Formula; Case; Theory; Remark; Result
(100)-oriented silicon with 10.2 × 10¹⁴ chlorine atoms/cm² added to its bare p(2×2) asymmetric-dimer surface; one impact of a neutral 25 eV Xe atom, normal incidence, b = 1.55 Å and 1.81 Å to Cl atoms at 0.7 Å and 1.9 Å below the top respectively, Ts = 0 K, depth counted from the highest atom of the host, positive below; r²SCAN molecular dynamics; one trajectory, not a mean; "distance from the projectile to its nearest atom (at 74.1 fs) 2.37 Å; distance from the projectile to its nearest atom (at 159.6 fs) 2.69 Å; distance from the projectile to its nearest atom (at 321.6 fs) 2.92 Å; distance from the projectile to its nearest atom (at 474.6 fs) 3.31 Å; distance from the projectile to its nearest atom (at 582.6 fs) 4.16 Å"
β-Si₃N₄(0001) with 6.0 NH₂ and 6.0 NH per nm² after 4.0 NH₂ per nm² were exchanged for F; one impact of a neutral 25 eV Ar atom, perpendicular incidence, aimed 0.1 Å off the highest Si atom, path 0.54 Å from H (0.8 Å above the top) and 0.95 Å from N (at the top), substrate at 0 K, depths from the host's highest atom, positive downward, negative above; r²SCAN molecular dynamics; one trajectory, not a mean; "distance from the projectile to its nearest atom (at 45.4 fs) 1.89 Å; distance from the projectile to its nearest atom (at 46.9 fs) 1.90 Å; distance from the projectile to its nearest atom (at 86.9 fs) 2.31 Å; distance from the projectile to its nearest atom (at 102.6 fs) 1.94 Å; distance from the projectile to its nearest atom (at 117 fs) 2.59 Å; distance from the projectile to its nearest atom (at 144 fs) 3.00 Å"